Calculated properties

Calculations on manganese in an interstitial position in ordered ZnSe0.25S0.75 (space group P-43m) (atomically ordered alloy) with HSE06 (remark: this charge state isn't settled) yield a closest manganese–sulfur distance, charge state +2 of 2.36 Å, a closest manganese–sulfur distance, charge state +1 of 2.30 Å and a closest manganese–sulfur distance, charge state -1 of 2.38 Å.